HSE06 run on F interstitial in amorphous Ga-Zn-O (Ga:Zn = 1:1), fluoride site at q = -1, bond lengths F–Ga 1.87 Å and F–Zn 2.15 Å, EF at the CBM, referenced to ½F2 (remark: a learned potential made the glass; not checked against measurements; one site in one model) finished: formation energy (charge -1) = -4.02 eV
RPBE//rev-vdW-DF2 run on bond-breaking step that turns adsorbed CHOH into adsorbed COH plus hydrogen adatom on Si/Ti-terminated Ti5Si3(0001) (remark: its magnetic state may differ from rev-vdW-DF2's; the program warned about an electronic state; the saddle is mainly another motion than the bond's breaking) finished: activation barrier from the adsorbed reactant = 0.90 eV
r2SCAN run on W2C (P-31m), vacancy-assisted Ni migration, substitutional on the W site, paired with V_W (remark: not checked against measurements; activation energies built on it missed their lab check) finished: migration barrier (within the (001) plane) = 2.80 eV, upper bound on the migration barrier (in all three dimensions) = 2.85 eV, top of the highest hop in which the guest moves (above the lowest guest-vacancy pair) = 1.38 eV
DD-PBE0 on HSE06 geometries run on monoclinic HfO2 (P21/c), Ru on Hf's site, charge -3, spin 1/2, about C1 symmetry, nucleus: Hf with 7 O at 2.07 to 2.33 Å and 1 Ru at 2.67 Å, 2.67 Å from the atom with the most spin (remark: hardly checked against measurements for such a metal; this charge is never the stable one; the isotropic part lacks core polarization) finished: isotropic ¹⁷⁷Hf hyperfine coupling a = -4.25 MHz, axial ¹⁷⁷Hf hyperfine coupling b (A∥ = a + 2b) = -0.40 MHz
ωB97X-D3(BJ) run on gaseous SiMe2(NEt2)⁺, singlet, cation of: (diethylamido)dimethylsilicon finished: zero-point energy = 5.875 eV
RPBE//r2SCAN+rVV10 run on clean In2O3(111) slab with the bixbyite structure, ligand transfer O* + Hacac → O-H* + acac*, which hands acac to a top In atom (originally bonded to 5 O), simulation cell with a 1.78 nm² cross-section parallel to the surface (remark: not checked against measurements) finished: adsorption energy before reaction (negative if bound) = 0.23 eV, reaction energy (from the separated reactants to the product) = 0.11 eV, reaction energy (from the separated reactants to the product, in the surface's lowest form found) = -0.54 eV
transition-state theory on rev-vdW-DF2//r2SCAN+rVV10 run on clean molybdenum (110) surface, reaction [C4H9O3P]H* + Ru(EtCp)2 → [C4H9O3P]Ru(EtCp)* + EtCpH (Ru(EtCp)2 = bis(ethylcyclopentadienyl)ruthenium) at a full inhibitor layer of butylphosphonic acid (bound by BuPO3H2 → PC4H10O3* + ½ H2; 5.9 per nm²), less one molecule per cell,, 10 Pa gas pressure, 1.54 nm² cell (remark: not checked against measurements; from a constrained structure, not a true saddle; the final products' energy is unknown; the reference layer relaxed to a lower form; with estimated vibrations) finished: log10 of the net rate per site in s⁻¹, ignoring competing reactions (150 °C) = -74.2, log10 of the net rate per site in s⁻¹, ignoring competing reactions (250 °C) = -60.3, log10 of the net rate per site in s⁻¹, ignoring competing reactions (350 °C) = -50.8
LDA on r2SCAN+rVV10 geometries run on polar orthorhombic HfO2(111) thin film (space group Pca2_1) with silicon-terminated CoSi2(111) top and bottom electrodes shorted together, ferroelectric: 6 cation layers, single domain, electrodes: fluorite-type CoSi2 strained to the ferroelectric, interfaces: abrupt, polarization reference: cubic fluorite (remark: the same calculation in r2SCAN+rVV10 missed its lab check; the electrode is strained by up to 5.3%; includes any change in the interface's bonding) finished: change in the electron barrier on polarization switching (pointing away from the electrode minus toward it) = -0.27 eV
HISS run on diamond-cubic Ge (Fd-3m), N substitutional (N_Ge), total spin moment of 1 μB in the 0 charge state and 0 μB in the -1 charge state, with a metastable structure in the 0 charge state (remark: such values missed their lab check) finished: vertical emission energy if radiative (electron capture at charge 0) = 0.17 eV, vertical photoionization energy (electron release from charge -1) = 0.89 eV, vertical emission energy if radiative (hole capture at charge -1) = 0.18 eV, vertical photoionization energy (hole release from charge 0) = 0.90 eV
transition-state theory on rev-vdW-DF2//r2SCAN+rVV10 run on Cu2O(100) with 5.6 bridging OH per nm² (a model of copper's native oxide), reaction O-H* + MoOF4 → O-MoOF3* + HF, 1.43 nm² cell, gas at 10 Pa (remark: not checked against measurements) finished: Arrhenius activation energy of desorption of the gaseous product (250 °C) = 0.28 eV, log10 of the rate constant of desorption of the gaseous product in s⁻¹ (250 °C) = 12.8
transition-state theory on ωB97M-V//PBE0-D3(BJ) run on gas-phase reaction MoCpEt(CO)3 + NH3 → MoCp(NH2)(CO)3 + C2H6 (remark: not checked against measurements; the barrier from the reactants' complex may be much higher) finished: log10 of the rate per molecule in s⁻¹ under 100 Pa of the co-reactant (200 °C) = -22.6, log10 of the rate per molecule in s⁻¹ under 100 Pa of the co-reactant (300 °C) = -18.1, log10 of the rate per molecule in s⁻¹ under 100 Pa of the co-reactant (400 °C) = -15.0
r2SCAN with HSE06 band edges run on diamond cubic Si (Fd-3m), Ge on Si's site, with the pure elements as reservoirs (remark: not checked against measurements) finished: formation energy with Fermi level in mid gap = 0.04 eV, most stable charge with Fermi level in mid gap = 0.00 e
PBEsol run on AlN(10-10) surface with each top-layer Al capped by one NH2 and each top-layer N by one H, band of the antisymmetric deformation of CH3 bonded to N (12 modes per cell) at the reacting site after the step N-H* + Hf(NMe2)4 → N-Hf(NMe2)3* + HNMe2, cell covering 0.9 square nanometres (remark: not checked against measurements; the product may have lower forms) finished: infrared intensity (per cell, field normal to the surface) = 15 km/mol
LAK on r2SCAN geometries run on amorphous InGaZnO4, O atom (bonded to 2 In, 1 Ga and 1 Zn; to 1 In, 1 Ga and 1 Zn without the defect; 3.87 Å from the defect) at an O vacancy holding one H (charge -1; as H on metal; the missing O was bonded to 2 In and 2 Zn; nearest metals Zn at 1.6 Å, Zn at 2.2 Å, In at 2.3 Å, In at 2.6 Å and Zn at 3.1 Å) (remark: such values missed their lab check; a learned potential made the glass; it may ionize in a larger cell; metals trap two of the electrons, and in HSE06 such forms are almost never as stable as charge +1; includes a lasting rearrangement of the glass) finished: quadrupole coupling C_Q of ¹⁷O = 3.37 MHz
transition-state theory on r2SCAN+rVV10 run on TiN(111) covered by a complete O layer continuing the N sublattice, with H on one third of the O atoms, reaction C5H13O2Si* + H* → C3H8 + C2H6O2Si* at a full inhibitor layer of trimethoxy(propyl)silane (bound by Si(nPr)(OMe)3 + H* → SiC5H13O2* + CH4O; 1.8 per nm²), cell footprint 1.62 nm² (remark: this method missed its lab check on layers' densities and losses; a higher saddle may lie on the way) finished: Arrhenius activation energy of the forward reaction (250 °C) = 1.81 eV, log10 of the prefactor of the forward reaction in s⁻¹ (250 °C) = 13.3, log10 of the rate constant of the forward reaction in s⁻¹ (250 °C) = -4.1, log10 of the reverse rate constant in s⁻¹ (250 °C) = 11.7
PBEsol on rescaled r2SCAN geometries run on Cu (Fm-3m), freestanding 3.92 nm (111) film, thickness of 19 atomic planes finished: density of states at the Fermi level = 0.302 states/(eV atom)